First-principles data

Task: estimate the r2SCAN result for PtCo$_3$Fe$_3$Mn (space group Pmm2, orthorhombic) (superlattice with a 1 + 1 repeat).
Answer: net magnetization 2.17 μB/atom

Task: estimate the PBEsol result for GaCo$_3$Sc$_4$ (space group P4/mmm, tetragonal).
Answer: net magnetization 0.09 μB/atom

Task: estimate the LDA (VWN) result for Pt$_2$FeW (space group P4/mmm, tetragonal).
Answer: net magnetization 0.80 μB/atom

Task: estimate the MS-B86bl result for A15 vanadium-gallium (space group Pm-3n, cubic).
Answer: net magnetization 0.35 μB/atom

Task: estimate the HSE06 result for MnLi$_2$Br$_2$Cl$_2$ (space group Cmmm, orthorhombic) (superlattice with a 1 + 1 repeat).
Answer: net magnetization 0.71 μB/atom

Q: What does PBEsol+SOC give for W$_2$MnMgO$_8$ (space group P2, monoclinic) (superlattice with a 1 + 1 repeat) (remark: not the ground state)?
A: The net magnetization is 0.42 μB/atom.

Q: What does PBEsol give for MnCoFe2 (space group P4/mmm) (3 + 3 superlattice)?
A: The net magnetization is 1.88 μB/atom.

Q: What does HSE06 give for CrCu$_2$SbTe$_4$ (space group R-3m, rhombohedral) (superlattice with a 2 + 2 repeat)?
A: The net magnetization is 0.38 μB/atom.